* YPtCd (I4mm), (110) surface, 5.2 Å film: GGA-PBEsol nearest-neighbor distance averaged over all atoms 2.770 Å, slab thickness d between the centres of the outermost atoms 2.781 Å, minimum interatomic distance 2.742 Å
* MoN₃TaW (R3), niobium replacing tungsten, under +0.75% of biaxial strain in the (0001) plane, 1 in 4: GGA-PBE electronic density of states near the Fermi level (within about 0.4 eV) 0.473 states/eV per atom